{"formula": "tetragonal Ir5Sn7", "sg": "No. 107", "xc": "r²SCAN+rVV10", "density of states within about 0.4 eV of the Fermi level [states/eV per atom]": 0.348}
{"formula": "SrNi4Cu8", "sg": "I4/mmm", "case": "Co substituting for Cu (9-fold site), 12.5% Co", "xc": "DFT-LDA", "density of states within about 0.4 eV of the Fermi level [states/eV per atom]": 0.835, "spin polarisation near the Fermi level [%]": -33.05, "net spin moment of the cell [μB]": 2.027, "largest spin moment on one atom [μB]": 1.518}
{"formula": "tetragonal ordered Ta0.5Nb0.5C", "sg": "No. 129", "case": "neutral niobium on the tantalum site, 32-atom host supercell", "xc": "r²SCAN", "density of states within about 0.4 eV of the Fermi level [states/eV per atom]": 0.326}
{"formula": "monoclinic Ca4Au5Si3", "sg": "No. 8", "case": "tin atom occupying a silicon lattice site (site 3 of 3), 1 of 9 replaced", "xc": "r²SCAN+D3(BJ)", "density of states within about 0.4 eV of the Fermi level [states/eV per atom]": 0.301}
{"formula": "tetragonal Sc2IrCo", "sg": "No. 123", "xc": "GGA-PBEsol", "density of states within about 0.4 eV of the Fermi level [states/eV per atom]": 0.412, "spin polarisation near the Fermi level [%]": 12.18, "largest spin moment on one atom [μB]": 0.356}
{"formula": "TaZrS4", "sg": "P2/m", "xc": "r²SCAN+D3(BJ)-ATM+SOC", "density of states within about 0.4 eV of the Fermi level [states/eV per atom]": 0.379}
{"formula": "trigonal Hf3Co2Zn3", "sg": "No. 157", "case": "nickel atom occupying a cobalt lattice site, 1 of 6 replaced", "xc": "DFT-LDA", "density of states within about 0.4 eV of the Fermi level [states/eV per atom]": 0.678}
{"formula": "tetragonal MoMnCo2", "sg": "No. 123", "case": "neutral molybdenum vacancy, 32-atom host supercell", "xc": "r²SCAN+rVV10", "remark": "doubtful", "density of states within about 0.4 eV of the Fermi level [states/eV per atom]": 0.840, "spin polarisation near the Fermi level [%]": -13.99, "net spin moment of the cell [μB]": 19.62, "largest spin moment on one atom [μB]": 3.363}
{"formula": "PdNb2S4Se2", "sg": "C2/m", "xc": "TM", "density of states within about 0.4 eV of the Fermi level [states/eV per atom]": 0.171}
{"formula": "orthorhombic Y2LuSc3Pd6", "sg": "No. 71", "xc": "optB88-vdW", "density of states within about 0.4 eV of the Fermi level [states/eV per atom]": 0.695}
{"formula": "tetragonal rutile VO2", "xc": "r²SCAN", "density of states within about 0.4 eV of the Fermi level [states/eV per atom]": 0.445, "spin polarisation near the Fermi level [%]": 99.24, "largest spin moment on one atom [μB]": 1.085}
{"formula": "rock-salt HfN", "sg": "Fm-3m", "case": "Pt substituting for Hf, 1 in 16", "xc": "MS-PBEl", "density of states within about 0.4 eV of the Fermi level [states/eV per atom]": 0.285}
{"formula": "Cu3Au-type VIr3", "xc": "AM05", "density of states within about 0.4 eV of the Fermi level [states/eV per atom]": 0.683}
{"formula": "hexagonal Hf3Co2Ga4", "sg": "No. 174", "case": "tin atom occupying a gallium lattice site (9-fold site), Sn doping level: 25%", "xc": "r²SCAN+rVV10", "density of states within about 0.4 eV of the Fermi level [states/eV per atom]": 0.359}
{"formula": "monoclinic Au4Ag2Sn3", "sg": "No. 12", "xc": "r²SCAN", "density of states within about 0.4 eV of the Fermi level [states/eV per atom]": 0.299}
{"formula": "SrMgIrO6", "sg": "P312", "case": "neutral Sr interstitial, 27-atom cell", "xc": "LAK", "density of states within about 0.4 eV of the Fermi level [states/eV per atom]": 0.622}